Calculations on an N dangling bond (backed by three Ga) near the interface of Si3N4 on the polar faces of GaN (0.8 Å into the GaN from interface 2, the N face, (000-1), of GaN against Si3N4, total charge 0, reaction: N• + H2 → N-H + H) with r2SCAN (remark: one path at one site in one model; not checked against measurements) yield a reaction energy from isolated reactants to isolated products of -0.16 eV.
Calculations on Mn at the Σ3 (112)[1-10] symmetric tilt grain boundary in fcc Cu (substituting for Cu, 1.6 solute atoms per nm²) with r2SCAN + Landauer transport (remark: this method missed its lab check on pure metals' clean boundaries; the functionals differ widely on the added resistance; what a magnetic solute adds depends strongly on the functional; may not be converged) yield a specific resistance of the spin-up channel of 0.210 fΩ m² and a specific resistance for spin-down electrons of 0.383 fΩ m².
Calculations on Pca2₁ ZrO2 with 3.12% La on cation sites and 1.56% H on anion sites (stress-free, one quasi-random Zr31LaO63H cell, single domain, axis 1 the long one and 3 along the polarization as counted from fluorite) with PBEsol (remark: not checked against measurements) yield a stiffness matrix element C11 of 350 GPa, a stiffness matrix element C22 of 365 GPa, a stiffness matrix element C33 of 353 GPa, a stiffness matrix element C23 of 124 GPa, a stiffness matrix element C13 of 109 GPa and a stiffness matrix element C12 of 142 GPa.
Calculations on a lone Zr adatom at a square-microfaceted A step on Ti(0001) with transition-state theory on RPBE with PBEsol's prefactor (remark: the same calculation in r2SCAN+rVV10 missed its lab check on barriers; the prefactor is assumed, and may be tenfold off) yield an exchange rate per path for step descent at 25 °C of 680 s⁻¹, an exchange rate per path for step descent at 100 °C of 56000 s⁻¹, an exchange rate per path for step descent at 250 °C of 8.6e+06 s⁻¹ and an exchange rate per path for step descent at 400 °C of 1.4e+08 s⁻¹.
Calculations on Re on Al's site in alpha-Al2O3 (space group R-3c) (charge -1, spin 1/2, about C1 symmetry, nucleus: Al with 6 O at 1.85 to 2.00 Å, 3.55 Å from the atom with the most spin) with HSE06 (remark: the isotropic part lacks core polarization) yield a smallest-magnitude principal value of the ²⁷Al hyperfine tensor of 16.6 MHz, a ²⁷Al principal hyperfine constant Aii (middle in magnitude) of 16.8 MHz and a largest-magnitude principal value of the ²⁷Al hyperfine tensor of 20.6 MHz.
Calculations on a t-ZrO2 (101) slab in vacuum (P42/nmc, 6 cation layers) (indexed on a 3.6 × 3.6 × 5.2 Å cell, with 2 H2O taken up on each face, doped with 1 Al for Zr and 1 interstitial H per 45 Å² cell, dopants in the second cation layer) with one-shot HSE06 on r2SCAN+rVV10 orbitals and geometries (remark: not checked against measurements; sensitive to the arrangement of H; the k-mesh can miss a band edge) yield an ionization potential (IP) at the face nearest the dopants of 7.47 eV, an ionization energy at the surface far from the dopants of 7.56 eV, an EA (surface nearest the dopants) of 1.67 eV, an electron affinity of the far surface of 1.76 eV and a calculated band-gap energy (counting any surface states) of 5.80 eV.
Calculations on layered hexagonal (held flat) Al0.67Sc0.33N with P on 2.08% of the anion sites (stress-free, one quasi-random Al32Sc16PN47 cell) with LDA (remark: not checked against measurements) yield an a-axis length of 3.417 Å and a c-axis lattice constant of 4.279 Å.
Calculations on the aqueous-phase reaction between HOCl and SiH(OH)2(SiH3) forming HCl and Si(OH)3(SiH3) (undissociated molecules at 1 mol/L in pure water, no explicit solvent) with r2SCAN-D4/SMD//B3LYP-D4 (remark: checked against only a few measurements) yield a free energy of reaction ΔGr (T = 25 °C) of -365.8 kJ mol⁻¹.
Calculations on the etch step *GaBr + HBr(g) → *GaBr-Br + H (on 1 Sb), where Br is shared with Ga (HBr splitting its H-Br bond; once the site has reacted with 1 HBr) on clean GaSb(110) (1.58 nm² cell) with r2SCAN+rVV10 (remark: charges from the smooth valence density) yield an overall Bader (AIM) charge on the atoms of gas-phase origin with the products adsorbed on the surface of -0.81 e.
Calculations on an O atom (bonded to 2 Ga and 1 Zn; 3.81 Å from the defect) (the higher in coupling of 2 such) at an O vacancy with one H 3.8 Å away (charge -1; as H on metal; the missing O was bonded to 3 Ga; the metals nearest to the vacant site are Ga at 1.4 Å, In at 2.1 Å, Zn at 2.4 Å, Ga at 3.3 Å and Ga at 3.4 Å) in a-InGaZnO (In:Ga:Zn = 1:3:2) with HSE06 on r2SCAN geometries (remark: such values missed their lab check; a learned potential made the glass; metals trap two of the electrons, and in HSE06 such forms are almost never as stable as charge +1) yield a ¹⁷O quadrupole coupling constant (C_Q) of 5.74 MHz.
Calculations on splitting of SiH3CH3* into SiH2CH3* and H* on Si-terminated RhSi(011) in the MnP structure type, indexed with b < a < c, precovered by 12.6 Si per square nanometre (1.58 nm² cell) with r2SCAN+rVV10//rev-vdW-DF2 (remark: the same calculation in rev-vdW-DF2 missed its lab check on clean surfaces' barriers; the search may have missed a lower arrangement of the layer; it binds differently on the clean surface) yield a change in apparent activation energy relative to the clean surface, both measured from the gas phase of 0.69 eV.
With PBEsol ΔSCF on r2SCAN+rVV10 geometries, we obtain for a surface As atom (bonded to H and 3 Ga; 0.4 Å below the adsorbate-free surface's top heavy atom) beside the adsorbed product of the step H2O → OH* + H* (H2O dissociates at a bond to H) on pristine GaAs(110) (coverage 0.74 per nm²) (remark: its lab check passed, but had no case like this; its calibration, in a metal, may not carry over; the product may have lower forms) a binding energy Eb of the arsenic 3d5/2 level with respect to the vacuum level of the surface without adsorbates (calibrated to one measured line) of 46.27 eV.
With harmonic transition-state theory on rev-vdW-DF2, we obtain for the reaction Co(acac)3* → Co(acac)2* + acac* on Co/Si-terminated CoSi(100) precovered with 5.1 Cl per nm² (1.56 nm² cell, acac: acetylacetonate) (remark: this method missed its lab check on clean surfaces' barriers; only an estimate, as no saddle converged; may be too fast, as any rise to the separated fragments isn't counted) a log10 of the forward rate coefficient in s⁻¹ at 200 °C of -3.9, a log10 of the forward rate coefficient in s⁻¹ at 300 °C of -1.5, a log10 of the forward rate coefficient in s⁻¹ at 400 °C of 0.2 and a base-10 logarithm of the reaction probability per incident gas molecule at 300 °C, if not blocked by the layer of -14.9.
With CCSD(T)//ωB97X-D3(BJ), we obtain for the gas-phase dissociation VCl3(NMe2) → VCl2(NMe2) + Cl (remark: not checked against measurements; some of this molecule's thresholds have a large triples correction; spin-contaminated) a 0 K bond dissociation energy of 3.54 eV.
With r2SCAN+rVV10, we obtain for α-quartz SiO2(0001) with 9.7 F per nm², after adsorbing 0.7 HF per nm² (1.44 nm² cell) (remark: a rebuilt layer, which a real surface needn't reach) a mean QTAIM (Bader) atomic charge of added H bonded to 1 O of 0.64 e and a mean H-O bond length for added H bonded to 1 O of 0.961 Å.
Calculations on Hf on Y's site in cubic Y2O3 (space group Ia-3) (on the Y site with 6 O neighbours at a mean 2.28 Å, net spin 1 μB at charge 0 and 0 μB at charge -1, in a metastable form at charge -1) with r2SCAN (remark: a lower electronic state was found; one charge would lose its carrier to a band; such values missed their lab check) yield a structural relaxation energy of the q = 0 state from the atomic positions of the q = -1 state of 0.77 eV, a dimensionless Huang–Rhys coupling constant S for the defect relaxing in charge state 0 from its charge -1 geometry of 19, an effective vibrational energy ħΩ of the charge 0 state along the 0/-1 configuration coordinate of 33 meV, a structural relaxation energy of the q = -1 state from the atomic positions of the q = 0 state of 0.52 eV, a dimensionless Huang–Rhys coupling constant S for the defect relaxing in charge state -1 from its charge 0 geometry of 12 and an effective vibrational energy ħΩ of the charge -1 state along the 0/-1 configuration coordinate of 28 meV.